Computed values

crystal & symmetry & system & functional & result \\
\hline
Ta3NbC4 & Pmmm & +0.75% uniaxial strain along [001] & GGA-PBE & longest distance from Ta to its first shell of neighbours 2.254 Å; mean transverse strain -0.183 % \\
KAlMo2O8 & P-3m1 & at 6 GPa & optB88-vdW & volume 14.2 Å³/atom \\